Calculated properties

According to PBEsol, GeSi11C2 (R3m) (+2.4% biaxial strain in the (0001) plane) has an out-of-plane strain normal to (0001) of -1.027 %. At the PBE level, Cu4AlGa3O8 (P-3m1) (+1.2% biaxial strain in the (0001) plane) shows an out-of-plane strain normal to (0001) of -0.466 %.